Relaxed structures from a DFT study of Hf on Si's site next to Mg on Si's site in Si3N4 (P63/m)

They can include metastable forms and reference structures, such as a clean host or a free molecule. Learned potentials proposed many of the starting structures, and made any amorphous part.

A periodic cell (HfMgN96Si70, charge -1, net moment 1 μB), relaxed in HSE06:
168
Lattice="0 -13.173 0 11.4082 -6.5865 0 -3.8027 6.5865 11.6245" pbc="T T T"
N 8.625 -15.387 0.72
Mg 5.68 -14.686 0.721
Si 10.004 -14.347 0.715
Hf 2.629 -14.164 0.727
N 4.93 -12.867 0.725
N 1.4 -11.193 0.727
N 8.972 -11.214 0.717
Si -0.2 -10.507 0.727
Si 7.378 -10.521 0.722
N -0.005 -8.788 0.722
N 7.612 -8.809 0.731
N 4.823 -8.707 0.729
Si 1.573 -8.094 0.722
Si 9.208 -8.144 0.733
Si 6.258 -7.741 0.737
N 1.369 -6.378 0.723
N 9.076 -6.419 0.731
N 5.22 -4.805 0.735
Si 3.641 -4.153 0.729
N 3.927 -2.49 0.722
N 0.948 -2.181 0.729
N 10.42 -17.601 2.189
Si 7.863 -15.899 2.226
N 9.98 -13.386 2.162
Si 5.113 -11.993 2.175
Si 9.808 -11.66 2.168
N 6.569 -11.02 2.171
N 3.788 -10.88 2.233
Si 4.019 -9.194 2.183
N 10.017 -8.587 2.202
N 2.426 -8.513 2.169
N 6.265 -6.822 2.206
Si 9.031 -5.471 2.183
Si 1.353 -5.446 2.185
Si 6.071 -5.101 2.199
N 2.801 -4.501 2.191
N -0.01 -4.398 2.192
N 7.66 -4.446 2.181
Si 0.203 -2.677 2.183
Si 2.203 -11.527 2.26
N 6.357 -15.243 2.407
N 2.376 -13.204 2.444
Si 10.033 -14.322 3.619
N 5.187 -12.958 3.638
N 8.97 -11.211 3.616
Si 7.381 -10.52 3.622
N 0.005 -8.756 3.623
N 4.823 -8.726 3.641
Si 1.591 -8.095 3.626
Si 9.196 -8.127 3.649
N 1.382 -6.379 3.639
N 9.043 -6.401 3.648
N 5.181 -4.647 3.629
Si 3.606 -3.921 3.616
N 1.019 -2.173 3.649
N 3.791 -2.183 3.561
N 8.717 -15.42 3.67
Si 5.433 -14.691 3.651
N 1.364 -11.089 3.704
Si -0.236 -10.46 3.658
N 7.609 -8.807 3.655
Si 6.249 -7.751 3.652
Si 2.408 -1.121 3.725
Si 5.17 -12.02 5.087
Si 2.201 -11.629 5.121
N 3.796 -10.967 5.105
N 6.575 -11 5.08
Si 4.013 -9.252 5.081
N 2.434 -8.535 5.067
N -1.42 -6.779 5.056
N 6.219 -6.792 5.095
Si 1.375 -5.419 5.079
Si 8.984 -5.432 5.088
Si -1.597 -5.057 5.066
Si 6.013 -5.071 5.087
N -0.005 -4.383 5.081
N 2.785 -4.4 5.073
N 7.6 -4.395 5.083
Si 0.211 -2.672 5.098
Si 7.812 -2.676 5.083
N -1.375 -1.977 5.103
N 6.23 -1.958 5.136
N -1.026 2.179 5.106
N 2.374 -0.188 5.169
N 8.623 -15.357 6.535
N 5.201 -12.963 6.549
N 8.973 -11.185 6.507
Si 7.385 -10.493 6.526
N -0.006 -8.771 6.534
N 4.826 -8.759 6.526
N 7.605 -8.778 6.549
Si 1.59 -8.089 6.509
Si 9.197 -8.103 6.547
Si -1.396 -7.739 6.49
Si 6.225 -7.74 6.542
N 1.398 -6.366 6.523
N 9.019 -6.376 6.543
N 5.169 -4.62 6.534
Si 3.587 -3.91 6.534
N 3.798 -2.193 6.531
N 1.366 -11.192 6.574
Si -0.216 -10.489 6.555
N 1.021 -2.179 6.553
Si 5.392 -1.512 6.559
Si 2.419 -1.153 6.583
N 2.43 -8.536 7.93
N -1.433 -6.775 7.906
Si 5.177 -12.016 7.997
N 3.797 -10.974 8.001
N 6.579 -10.997 7.976
Si 4.013 -9.255 7.981
N 6.195 -6.782 7.984
Si 1.369 -5.432 7.987
Si 6.01 -5.062 7.985
Si -1.603 -5.044 7.958
N -0.007 -4.383 7.977
N 2.775 -4.412 7.983
N 7.601 -4.388 7.982
Si 0.21 -2.671 8
Si 7.814 -2.673 7.987
N -1.366 -1.952 7.993
N 6.226 -1.982 7.999
N 2.413 -0.202 8.019
Si -2.425 1.164 7.991
Si 2.211 1.522 8.013
N -1.019 2.188 8.01
Si 7.37 -10.46 9.421
N 4.916 -8.828 9.394
N 7.613 -8.756 9.446
Si 1.632 -8.104 9.417
Si -1.396 -7.708 9.351
Si 6.235 -7.734 9.43
N 1.385 -6.37 9.434
N 5.167 -4.63 9.438
N -2.438 -4.502 9.376
Si 3.579 -3.935 9.444
N 3.804 -2.222 9.433
N 1.02 -2.143 9.441
Si -2.21 -1.511 9.439
Si 5.391 -1.539 9.446
N -2.418 0.206 9.431
N 5.236 0.186 9.439
N -2.784 4.412 9.435
N -0.01 -8.768 9.51
Si 2.445 -1.165 9.452
N 1.378 1.943 9.467
Si -0.198 2.666 9.467
N -1.426 -6.618 10.633
N 2.557 -8.653 10.659
Si 4.062 -9.311 10.838
Si -1.6 -4.941 10.819
N -0.015 -4.294 10.847
Si 5.228 -12.057 10.902
N 3.857 -11.03 10.9
N 6.617 -11.014 10.89
N 6.18 -6.799 10.891
Si 1.31 -5.407 10.899
Si 6.005 -5.075 10.89
N 2.767 -4.434 10.897
N 7.596 -4.398 10.876
Si 7.809 -2.677 10.9
Si 0.215 -2.608 10.898
N 6.214 -2.002 10.89
N -1.377 -1.926 10.9
N 2.461 -0.234 10.894
Si -2.45 1.139 10.886
Si 2.268 1.487 10.895
N -1.003 2.085 10.89

A periodic cell (HfMgN96Si70, charge +1, net moment 1 μB), relaxed in HSE06:
168
Lattice="0 -13.173 0 11.4082 -6.5865 0 -3.8027 6.5865 11.6245" pbc="T T T"
N 4.071 -2.391 0.056
Si 5.565 -14.668 0.649
Si 10.046 -14.329 0.721
N 5.14 -12.998 0.723
N 8.974 -11.215 0.711
Si 7.381 -10.532 0.715
N 0.006 -8.765 0.734
N 7.608 -8.822 0.738
N 4.824 -8.724 0.744
Si 1.598 -8.122 0.746
Si 9.186 -8.129 0.74
N 1.385 -6.399 0.747
N 9.051 -6.4 0.739
N 5.241 -4.738 0.726
Si 3.677 -4.075 0.655
N 0.927 -2.321 0.722
N 8.707 -15.419 0.75
Mg 2.59 -14.295 0.793
N 1.392 -11.078 0.768
Si -0.209 -10.474 0.75
Si 6.253 -7.764 0.753
N 6.231 -15.17 2.138
N 2.807 -4.362 2.116
N 10.4 -17.572 2.209
Si 7.841 -15.887 2.168
N 9.982 -13.373 2.151
Si 5.144 -12.012 2.183
Si 9.805 -11.658 2.164
Si 2.195 -11.602 2.229
N 6.574 -11.021 2.164
N 3.805 -10.942 2.18
Si 4.017 -9.24 2.191
N 10.023 -8.555 2.2
N 2.434 -8.536 2.202
N 6.241 -6.821 2.205
Si 1.392 -5.428 2.17
Si 9.02 -5.443 2.194
Si 6.051 -5.113 2.203
N 0.001 -4.408 2.203
N 7.624 -4.418 2.181
Si 0.168 -2.698 2.246
N 2.358 -13.251 2.372
N 3.787 -2.168 3.502
N 8.61 -15.349 3.614
Si 5.387 -14.68 3.596
Si 10.002 -14.315 3.593
N 5.228 -12.964 3.626
N 8.977 -11.189 3.602
Si 7.386 -10.503 3.615
N 7.608 -8.789 3.646
N 4.814 -8.749 3.65
Si 1.59 -8.095 3.648
N 1.444 -6.362 3.625
N 5.177 -4.618 3.616
Si 3.602 -3.889 3.604
N 1.376 -11.101 3.692
Si -0.213 -10.462 3.668
N -0.016 -8.744 3.667
Si 9.194 -8.099 3.66
Si 6.23 -7.755 3.656
N 9.039 -6.373 3.658
N 1.019 -2.193 3.661
Si 2.386 -1.099 3.663
N -1.438 -6.769 5.011
N 6.208 -1.986 5.046
Si 5.183 -12.017 5.08
Si 2.202 -11.646 5.103
N 3.799 -10.98 5.095
N 6.575 -10.984 5.071
Si 4 -9.265 5.089
N 2.407 -8.553 5.116
N 6.192 -6.784 5.088
Si 1.387 -5.417 5.073
Si 8.998 -5.412 5.104
Si 6.011 -5.063 5.08
Si -1.601 -5.037 5.06
N 0 -4.39 5.091
N 2.788 -4.394 5.055
N 7.602 -4.39 5.074
Si 0.21 -2.673 5.111
Si 7.801 -2.676 5.062
N -1.37 -1.959 5.101
N 2.382 -0.2 5.144
N -1.021 2.226 5.135
N 8.608 -15.342 6.512
N 5.23 -12.979 6.524
N 8.981 -11.079 6.476
Si 7.379 -10.456 6.513
N 4.815 -8.763 6.535
N 7.594 -8.743 6.545
Si 9.2 -8.094 6.549
Si -1.429 -7.684 6.459
Si 6.209 -7.726 6.537
N 1.421 -6.368 6.53
N 5.169 -4.623 6.528
Si 3.586 -3.926 6.525
N 3.798 -2.215 6.5
Si 5.382 -1.53 6.506
N 1.38 -11.191 6.577
Si -0.197 -10.479 6.589
Si 1.593 -8.084 6.569
N 9.053 -6.36 6.555
N 1.024 -2.175 6.555
Si 2.428 -1.171 6.551
N -0.026 -8.735 6.719
N -1.442 -6.614 7.755
Si -1.61 -4.936 7.935
Si 5.22 -12.04 7.981
N 3.828 -11.008 7.988
N 6.598 -10.992 7.974
Si 4.055 -9.306 7.984
N 2.445 -8.578 8.021
N 6.173 -6.788 7.986
Si 1.347 -5.42 7.973
Si 6.006 -5.073 7.977
N 2.779 -4.444 7.987
N 7.599 -4.414 7.952
N 0.011 -4.346 8.003
Si 7.778 -2.7 7.955
Si 0.224 -2.64 8.009
N -1.364 -1.952 7.996
N 6.202 -1.997 7.958
N 2.446 -0.239 7.999
Si -2.421 1.16 8.008
Si 2.256 1.468 7.982
N -0.987 2.207 8.068
Si 7.39 -10.469 9.431
N 4.903 -8.831 9.409
N 7.61 -8.762 9.448
Hf -1.25 -7.702 9.407
Si 6.241 -7.739 9.424
N 1.284 -6.437 9.43
N 5.174 -4.632 9.434
N -2.41 -4.48 9.409
Si 3.586 -3.944 9.437
N 3.81 -2.235 9.433
Si -2.206 -1.534 9.447
Si 5.391 -1.543 9.424
N -2.416 0.187 9.434
N 5.253 0.184 9.438
N -2.892 4.305 9.431
Si 1.801 -8.094 9.52
N 1.027 -2.135 9.457
Si 2.456 -1.176 9.451
N 1.447 1.834 9.46
Si -0.122 2.465 9.532
N 0.307 -9.011 10.135
Si 5.244 -12.052 10.9
N 3.862 -11.003 10.898
N 6.614 -10.996 10.902
Si 4.171 -9.311 10.894
N 2.724 -8.388 10.902
N 6.163 -6.817 10.886
N -1.466 -6.571 10.883
Si 1.311 -5.422 10.898
Si 5.981 -5.105 10.887
Si -1.613 -4.922 10.907
N 2.772 -4.472 10.882
N 7.582 -4.458 10.896
N 0.011 -4.319 10.901
Si 7.725 -2.751 10.856
Si 0.228 -2.62 10.911
N 6.193 -1.994 10.901
N -1.363 -1.938 10.909
N 2.486 -0.256 10.914
Si -2.464 1.083 10.902
Si 2.311 1.443 10.91
N -1.003 2.007 10.909

A periodic cell (HfMgN96Si70), relaxed in HSE06:
168
Lattice="0 -13.173 0 11.4082 -6.5865 0 -3.8027 6.5865 11.6245" pbc="T T T"
N 4.048 -2.375 0.06
Si 5.543 -14.666 0.651
Si 10.043 -14.329 0.721
N 5.165 -12.987 0.721
N 8.966 -11.227 0.712
Si -0.204 -10.481 0.748
Si 7.383 -10.53 0.715
N 0.005 -8.771 0.733
N 7.607 -8.82 0.737
N 4.821 -8.705 0.741
Si 1.594 -8.116 0.744
Si 9.202 -8.143 0.737
Si 6.26 -7.761 0.75
N 1.375 -6.401 0.746
N 9.05 -6.406 0.737
N 5.235 -4.721 0.724
Si 3.653 -4.061 0.659
N 0.937 -2.31 0.715
N 8.705 -15.423 0.751
Mg 2.464 -14.288 0.773
N 1.396 -11.09 0.764
N 6.226 -15.171 2.137
N 2.82 -4.398 2.129
N 10.401 -17.579 2.206
Si 7.836 -15.887 2.168
N 9.974 -13.379 2.152
Si 5.145 -12.013 2.182
Si 9.811 -11.654 2.167
Si 2.213 -11.606 2.226
N 6.57 -11.013 2.166
N 3.814 -10.929 2.177
Si 4.019 -9.23 2.187
N 10.012 -8.583 2.202
N 2.431 -8.536 2.2
N 6.241 -6.816 2.204
Si 9.018 -5.45 2.191
Si 1.376 -5.423 2.171
Si 6.046 -5.108 2.198
N -0.01 -4.417 2.223
N 7.624 -4.419 2.179
Si 0.206 -2.688 2.163
N 2.438 -13.24 2.378
N 3.793 -2.181 3.515
N 8.608 -15.354 3.616
Si 5.385 -14.685 3.597
Si 10 -14.318 3.591
N 5.24 -12.966 3.627
N 8.966 -11.199 3.607
Si 7.383 -10.503 3.615
N 4.81 -8.74 3.65
Si 1.587 -8.095 3.647
Si 9.198 -8.114 3.645
N 1.438 -6.369 3.627
N 5.184 -4.619 3.62
Si 3.602 -3.9 3.603
N 1.02 -2.187 3.638
N 1.378 -11.109 3.685
Si -0.211 -10.469 3.664
N -0.017 -8.75 3.666
N 7.602 -8.79 3.652
Si 6.231 -7.752 3.655
N 9.038 -6.38 3.654
Si 2.392 -1.108 3.65
N -1.438 -6.773 5.011
N 6.21 -1.989 5.05
Si 5.185 -12.02 5.08
Si 2.204 -11.655 5.096
N 3.8 -10.983 5.092
N 6.571 -10.981 5.074
Si 3.999 -9.267 5.087
N 2.405 -8.558 5.116
N 6.194 -6.785 5.09
Si 1.384 -5.42 5.071
Si 8.999 -5.42 5.099
Si 6.014 -5.064 5.081
Si -1.6 -5.038 5.057
N 0.001 -4.391 5.097
N 2.79 -4.404 5.058
N 7.606 -4.394 5.074
Si 0.213 -2.67 5.083
Si 7.802 -2.679 5.069
N -1.372 -1.964 5.096
N 2.384 -0.205 5.139
N -1.019 2.218 5.131
N 8.606 -15.345 6.52
N 5.231 -12.982 6.525
N 8.98 -11.085 6.477
Si 7.38 -10.458 6.514
N 4.813 -8.763 6.535
N 7.594 -8.746 6.547
Si 9.201 -8.097 6.542
Si -1.431 -7.687 6.459
Si 6.21 -7.728 6.538
N 1.421 -6.373 6.53
N 5.169 -4.625 6.528
Si 3.586 -3.928 6.524
N 1.02 -2.176 6.543
N 3.797 -2.217 6.499
Si 5.383 -1.535 6.51
Si 2.425 -1.175 6.544
N 1.382 -11.194 6.571
Si -0.197 -10.484 6.587
Si 1.591 -8.088 6.569
N 9.053 -6.363 6.553
N -0.026 -8.74 6.714
N -1.437 -6.617 7.753
Si -1.607 -4.941 7.935
N 7.598 -4.415 7.946
Si 5.221 -12.046 7.984
N 3.83 -11.01 7.985
N 6.598 -10.995 7.975
Si 4.052 -9.308 7.985
N 2.441 -8.583 8.022
N 6.171 -6.791 7.987
Si 1.349 -5.422 7.973
Si 6.005 -5.072 7.98
N 2.777 -4.441 7.983
N 0.013 -4.347 8.004
Si 7.777 -2.699 7.975
Si 0.223 -2.64 7.999
N -1.366 -1.954 7.992
N 6.198 -2.002 7.959
N 2.446 -0.239 7.991
Si -2.424 1.158 8.008
Si 2.257 1.467 7.977
N -0.984 2.201 8.065
Si 7.391 -10.47 9.432
N 4.898 -8.832 9.411
N 7.607 -8.763 9.447
Hf -1.254 -7.714 9.407
Si 6.238 -7.738 9.427
N 1.304 -6.433 9.428
N 5.163 -4.64 9.43
N -2.409 -4.476 9.405
Si 3.583 -3.941 9.435
N 3.802 -2.233 9.424
N 1.022 -2.123 9.448
Si 5.394 -1.557 9.435
Si -2.208 -1.532 9.444
Si 2.456 -1.172 9.446
N -2.419 0.185 9.432
N 5.252 0.177 9.438
N -2.9 4.309 9.446
Si 1.796 -8.096 9.524
N 1.45 1.837 9.454
Si -0.124 2.46 9.536
N 0.305 -9.014 10.136
Si 5.244 -12.059 10.901
N 3.862 -11.005 10.896
N 6.614 -11 10.901
Si 4.164 -9.312 10.897
N 2.715 -8.397 10.908
N 6.155 -6.82 10.886
N -1.396 -6.546 10.855
Si 1.313 -5.419 10.898
Si 5.986 -5.098 10.885
Si -1.596 -4.911 10.9
N 2.769 -4.462 10.88
N 7.571 -4.461 10.877
N 0.022 -4.3 10.899
Si 7.762 -2.732 10.928
Si 0.231 -2.605 10.907
N 6.179 -2.022 10.894
N -1.367 -1.938 10.906
N 2.484 -0.25 10.911
Si -2.479 1.092 10.903
Si 2.306 1.449 10.911
N -0.996 1.984 10.906

A periodic cell (HfMgN96Si70, charge -1, net moment 1 μB), relaxed in HSE06:
168
Lattice="0 -13.173 0 11.4082 -6.5865 0 -3.8027 6.5865 11.6245" pbc="T T T"
N 3.987 -2.332 0.644
N 8.679 -15.413 0.736
Si 5.51 -14.672 0.707
Si 10.028 -14.335 0.711
N 5.21 -12.969 0.725
N 8.966 -11.228 0.711
Si -0.199 -10.481 0.743
Si 7.384 -10.527 0.716
N 0 -8.767 0.724
N 7.608 -8.817 0.746
N 4.822 -8.695 0.738
Si 1.591 -8.108 0.736
Si 9.2 -8.141 0.74
Si 6.264 -7.756 0.749
N 1.39 -6.391 0.735
N 9.052 -6.405 0.735
N 5.22 -4.742 0.72
Si 3.646 -4.034 0.708
N 0.898 -2.303 0.719
N 1.402 -11.083 0.768
Mg 2.402 -1.093 0.815
N 9.967 -13.384 2.145
N 10.402 -17.582 2.198
Si 7.846 -15.881 2.177
N 6.279 -15.133 2.178
Si 5.153 -12.01 2.179
Si 9.806 -11.66 2.165
Si 2.217 -11.594 2.235
N 6.574 -11.002 2.171
N 3.82 -10.923 2.178
Si 4.021 -9.225 2.18
N 10.005 -8.588 2.207
N 2.434 -8.53 2.189
N 6.249 -6.813 2.204
Si 1.371 -5.436 2.18
Si 9.016 -5.449 2.185
Si 6.044 -5.102 2.189
N -0.016 -4.426 2.228
N 2.808 -4.444 2.164
N 7.625 -4.415 2.178
Si 0.196 -2.698 2.17
N 2.426 -13.222 2.413
N 8.635 -15.371 3.626
Si 5.399 -14.684 3.61
Si 10.011 -14.32 3.587
N 5.238 -12.963 3.631
N 8.965 -11.199 3.606
Si 7.384 -10.501 3.619
N -0.012 -8.755 3.639
N 4.818 -8.74 3.641
Si 1.59 -8.103 3.64
Si 9.197 -8.115 3.647
N 1.415 -6.381 3.635
N 9.033 -6.384 3.646
N 5.187 -4.616 3.62
Si 3.596 -3.907 3.612
N 1.023 -2.19 3.639
N 3.8 -2.185 3.557
N 1.383 -11.092 3.691
Si -0.213 -10.47 3.657
N 7.603 -8.789 3.661
Si 6.235 -7.749 3.652
Si 2.399 -1.108 3.665
N -1.441 -6.772 5.002
Si 5.185 -12.02 5.08
Si 2.206 -11.65 5.1
N 3.803 -10.982 5.089
N 6.575 -10.985 5.076
Si 4.01 -9.267 5.08
N 2.427 -8.55 5.097
N 6.197 -6.784 5.089
Si 1.379 -5.426 5.076
Si 8.996 -5.427 5.093
Si 6.016 -5.062 5.078
Si -1.6 -5.041 5.055
N -0.001 -4.39 5.097
N 2.787 -4.411 5.066
N 7.608 -4.395 5.073
Si 0.217 -2.672 5.085
Si 7.814 -2.681 5.074
N -1.369 -1.966 5.095
N 6.224 -1.983 5.062
N 2.384 -0.202 5.149
N -1.018 2.198 5.113
Si -1.408 -7.7 6.447
N 8.616 -15.349 6.526
N 5.231 -12.979 6.527
N 8.982 -11.088 6.477
Si 7.381 -10.463 6.517
N 4.838 -8.779 6.523
N 7.599 -8.753 6.546
Si 1.601 -8.094 6.549
Si 9.202 -8.103 6.54
Si 6.218 -7.732 6.534
N 1.418 -6.373 6.53
N 9.033 -6.377 6.54
N 5.17 -4.627 6.527
Si 3.587 -3.927 6.526
N 1.021 -2.172 6.545
N 3.8 -2.216 6.5
Si 5.385 -1.533 6.513
N 1.385 -11.193 6.571
Si -0.201 -10.488 6.569
N -0.013 -8.754 6.601
Si 2.429 -1.171 6.551
N -1.416 -6.621 7.736
Si -1.594 -4.949 7.93
N 7.596 -4.424 7.941
Si 5.214 -12.04 7.985
N 3.828 -11.003 7.983
N 6.601 -10.998 7.978
Si 4.05 -9.294 7.974
N 2.485 -8.543 7.98
N 6.17 -6.799 7.986
Si 1.359 -5.428 7.981
Si 6.005 -5.08 7.979
N 2.78 -4.433 7.982
N 0.02 -4.345 7.999
Si 7.774 -2.708 7.974
Si 0.224 -2.64 8
N -1.367 -1.955 7.993
N 6.196 -2.004 7.959
N 2.455 -0.234 7.992
Si -2.417 1.152 7.995
Si 2.25 1.475 7.987
N -0.994 2.164 8.024
Si 7.401 -10.479 9.434
N 4.871 -8.822 9.422
N 7.606 -8.767 9.443
Hf -1.302 -7.691 9.418
Si 6.225 -7.749 9.43
N 1.343 -6.414 9.43
N 5.165 -4.642 9.428
N -2.402 -4.502 9.408
Si 3.585 -3.939 9.436
N 3.803 -2.231 9.419
N 1.021 -2.113 9.445
Si 5.391 -1.555 9.433
Si -2.21 -1.521 9.444
Si 2.459 -1.168 9.447
N -2.403 0.196 9.436
N 5.252 0.18 9.437
N -2.931 4.309 9.449
Si 1.719 -8.127 9.468
N 1.43 1.813 9.457
Si -0.125 2.538 9.483
N 0.255 -8.982 9.639
Si 5.235 -12.053 10.899
N 3.85 -11.011 10.896
N 6.618 -11.006 10.899
Si 4.099 -9.306 10.895
N 2.595 -8.478 10.905
N 6.149 -6.823 10.882
N -1.331 -6.539 10.91
Si 1.327 -5.425 10.895
Si 5.989 -5.102 10.883
Si -1.573 -4.919 10.911
N 7.571 -4.466 10.878
N 2.775 -4.444 10.882
N 0.038 -4.291 10.898
Si 7.745 -2.738 10.929
Si 0.234 -2.6 10.904
N 6.164 -2.026 10.894
N -1.368 -1.939 10.902
N 2.495 -0.254 10.911
Si -2.444 1.127 10.9
Si 2.282 1.446 10.906
N -0.99 2.075 10.902

A periodic cell (HfMgN96Si70), relaxed in HSE06:
168
Lattice="0 -13.173 0 11.4082 -6.5865 0 -3.8027 6.5865 11.6245" pbc="T T T"
Si 3.635 -4.078 0.562
N 8.663 -15.398 0.74
Mg 5.623 -14.746 0.686
Si 10.023 -14.34 0.733
N 4.91 -12.903 0.742
N 1.399 -11.167 0.749
N 8.972 -11.214 0.726
Si -0.205 -10.498 0.742
Si 7.377 -10.523 0.728
N 0.003 -8.786 0.734
N 7.607 -8.807 0.733
N 4.827 -8.715 0.731
Si 1.582 -8.105 0.73
Si 9.203 -8.145 0.742
Si 6.254 -7.738 0.742
N 1.356 -6.393 0.729
N 9.076 -6.42 0.74
N 5.235 -4.663 0.724
N 0.963 -2.197 0.738
Hf 2.64 -14.188 0.756
Si 1.385 -5.405 2.146
N 2.814 -4.359 2.074
N 10.419 -17.591 2.204
Si 7.86 -15.89 2.224
N 9.988 -13.379 2.181
Si 5.116 -11.999 2.183
Si 9.815 -11.656 2.18
N 6.571 -11.025 2.175
N 3.795 -10.883 2.234
Si 4.025 -9.197 2.188
N 10.019 -8.585 2.206
N 2.433 -8.518 2.175
N 6.237 -6.798 2.194
Si 9.031 -5.464 2.189
Si 6.061 -5.071 2.194
N 0 -4.389 2.193
N 7.659 -4.438 2.182
Si 0.202 -2.671 2.198
Si 2.206 -11.516 2.271
N 6.329 -15.259 2.374
N 2.38 -13.191 2.458
N 3.792 -2.15 3.476
Si 5.44 -14.678 3.638
Si 10.03 -14.315 3.638
N 5.201 -12.952 3.647
N 8.977 -11.212 3.633
Si 7.384 -10.518 3.628
N 7.604 -8.799 3.645
N 4.823 -8.722 3.644
Si 1.604 -8.073 3.625
Si 6.243 -7.739 3.645
N 1.451 -6.342 3.606
N 5.169 -4.638 3.622
Si 3.611 -3.888 3.568
N 8.7 -15.399 3.674
N 1.367 -11.082 3.714
Si -0.229 -10.447 3.665
N 0.013 -8.737 3.653
Si 9.194 -8.124 3.653
N 9.043 -6.396 3.652
N 1.02 -2.165 3.657
Si 2.403 -1.106 3.732
N 2.791 -4.369 5.039
Si 5.18 -12.016 5.095
Si 2.21 -11.63 5.122
N 3.803 -10.965 5.108
N 6.585 -10.998 5.09
Si 4.013 -9.249 5.083
N 2.43 -8.532 5.076
N -1.401 -6.788 5.091
N 6.218 -6.788 5.093
Si 1.395 -5.404 5.062
Si 8.983 -5.426 5.087
Si -1.588 -5.063 5.083
Si 6.007 -5.068 5.082
N 0.002 -4.386 5.086
N 7.597 -4.391 5.085
Si 0.212 -2.673 5.103
Si 7.807 -2.673 5.087
N -1.376 -1.983 5.104
N 6.222 -1.962 5.128
N -1.027 2.196 5.113
N 2.379 -0.188 5.18
N 8.618 -15.353 6.548
N 8.98 -11.214 6.534
Si 7.395 -10.503 6.538
N 4.822 -8.755 6.53
Si 1.598 -8.084 6.52
Si 9.199 -8.108 6.546
Si -1.395 -7.749 6.527
Si 6.228 -7.742 6.539
N 1.414 -6.363 6.513
N 9.021 -6.379 6.536
N 5.164 -4.624 6.532
Si 3.587 -3.909 6.519
N 3.799 -2.195 6.524
N 5.207 -12.966 6.552
N 1.375 -11.195 6.577
Si -0.204 -10.499 6.555
N 0.001 -8.778 6.634
N 7.609 -8.785 6.552
N 1.024 -2.185 6.558
Si 5.391 -1.513 6.556
Si 2.419 -1.159 6.588
Si 5.192 -12.028 8.003
N 3.813 -10.983 8.003
N 6.591 -11.012 7.986
Si 4.035 -9.269 7.988
N 2.426 -8.552 7.951
N -1.398 -6.812 7.978
N 6.199 -6.786 7.983
Si 1.373 -5.436 7.982
Si -1.592 -5.057 7.987
Si 5.999 -5.069 7.986
N -0.001 -4.395 7.99
N 2.776 -4.419 7.978
N 7.593 -4.39 7.986
Si 0.216 -2.679 8.004
Si 7.801 -2.681 7.99
N -1.36 -1.965 7.991
N 6.22 -1.986 8.003
N 2.416 -0.209 8.024
Si -2.451 1.146 7.983
Si 2.236 1.51 8.001
N -1.022 2.175 8.004
Si 7.372 -10.473 9.432
N 4.955 -8.85 9.388
Si -1.463 -7.703 9.44
Si 6.258 -7.738 9.429
N 1.36 -6.391 9.438
N 5.16 -4.635 9.441
N -2.433 -4.518 9.398
Si 3.572 -3.939 9.447
N 3.797 -2.223 9.447
N 1.023 -2.15 9.447
Si -2.206 -1.538 9.434
N -2.466 0.17 9.404
N 5.241 0.177 9.448
N 7.622 -8.776 9.453
Si 1.732 -8.082 9.455
Si 5.388 -1.548 9.454
Si 2.44 -1.161 9.464
N 1.409 1.941 9.458
Si -0.2 2.511 9.46
N -2.793 4.389 9.453
N -0.004 -8.871 9.931
N 2.662 -8.593 10.677
N -1.473 -6.618 10.714
N -1.009 1.917 10.832
Si 5.242 -12.067 10.91
N 3.882 -11.026 10.899
N 6.625 -11.021 10.904
Si 4.131 -9.314 10.852
N 6.188 -6.806 10.896
Si 1.307 -5.422 10.919
Si 5.991 -5.084 10.896
Si -1.608 -4.92 10.856
N 2.763 -4.453 10.902
N 7.588 -4.416 10.881
N -0.013 -4.308 10.859
Si 7.795 -2.702 10.921
Si 0.22 -2.616 10.904
N 6.214 -2.008 10.901
N -1.372 -1.934 10.901
N 2.442 -0.215 10.909
Si -2.497 1.074 10.87
Si 2.296 1.509 10.901
N 0.063 4.148 11.475
